The band of the Si-O stretch of O bonded to two Si (mixed with the O-Si stretch of SiH3 bonded to O; one mode per cell) at the reacting site before the step O-SiH3* + H2O → O-SiH2(OH)* + H2 (earlier: SiH3(NiPr2) binds at O-H and loses NiPr2 as HNiPr2) on α-cristobalite SiO2(101) slab bearing 4.9 single silanols (≡Si-OH) per square nanometer of surface (1.6 nm² cell) was studied in r2SCAN+rVV10, where its bond length averaged over the stretching bonds equals 1.607 Å, its Cartesian force constant of the bonded pair projected onto the bond axis equals 27.5 eV/Å² and its contribution of the assigned motion to the band equals 44 %.

The band of the C-H stretch of CH3 bonded to N (the highest in wavenumber of 3 such; 3 modes per cell) at the reacting site after the step N-H* + Hf(NMe2)4 → N-Hf(NMe2)3* + HNMe2 on AlN(10-10) fully covered with Al–NH2 and N–H groups (one adsorbate per top-layer Al or N) (0.9 nm² cell) was studied in r2SCAN+rVV10 (remark: the product may have lower forms), where its bond length averaged over the stretching bonds equals 1.092 Å.

Within r2SCAN+rVV10, the band of the C-C stretch of CH3 bonded to C (one mode per cell) at the reacting site after the step O-H* + Hf(MeCp)2Me(OMe) → O-Hf(MeCp)2(OMe)* + CH4 on surface-hydroxylated α-Al2O3(0001) with bridge-bonded OH at an areal density of 15.3 nm⁻² (1.4 nm² cell) (remark: the product may have lower forms) is found to have a bond length averaged over the stretching bonds of 1.497 Å, a Cartesian force constant of the bonded pair projected onto the bond axis of 21.7 eV/Å² and a contribution of the assigned motion to the band of 21 %.

The band of the Si-H stretch of SiH bonded to two Ge and Si (one mode per cell) at the reacting site after the step Si-H* + Hf(NMe2)4 → Si-Hf(NMe2)3* + HNMe2 on hydrogen-terminated Si0.5Ge0.5(100) (2×1 reconstruction, one hydrogen atom at each end of every dimer) (1.2 nm² cell) was studied in r2SCAN+rVV10 (remark: one random arrangement of the alloy; the product may have lower forms), where its bond length averaged over the stretching bonds equals 1.495 Å and its Cartesian force constant of the bonded pair projected onto the bond axis equals 15.9 eV/Å².